Calculated properties

An O atom (bonded to 3 Ga; 3.69 Å from the defect) at an O vacancy (charge 0; the missing O was bonded to 2 Ga and 1 Zn; nearest metals Ga at 1.5 Å, Ga at 1.6 Å, Zn at 2.7 Å, Ga at 3.0 Å and Ga at 3.5 Å) in amorphous In-Ga-Zn oxide (In:Ga:Zn = 1:4:1) was studied in r2SCAN (remark: not checked against measurements; a learned potential made the glass; with the core hole its sign may differ), where its initial-state contribution to the O 1s binding energy shift from the average over O atoms in the defect-free film equals 0.68 eV and its defect-induced initial-state shift in the O 1s binding energy of the same atom equals -0.03 eV. Within r2SCAN, an O atom (bonded to 3 In and 1 Zn; 2.88 Å from the defect) at an O vacancy holding one H (charge +1; as H on metal; the missing O was bonded to 1 In and 2 Zn; nearest metals Zn at 1.8 Å, Zn at 1.9 Å, In at 2.0 Å, In at 3.2 Å and In at 3.7 Å) in a-InZnO (In:Zn = 5:1) (remark: not checked against measurements; a learned potential made the glass; without the cell's charged background, about 0.2 eV higher per unit of positive charge; with the core hole its sign may differ) is found to have an initial-state contribution to the O 1s binding energy shift from the average over O atoms in the defect-free film of 0.42 eV and a defect-induced initial-state shift in the O 1s binding energy of the same atom of 0.26 eV.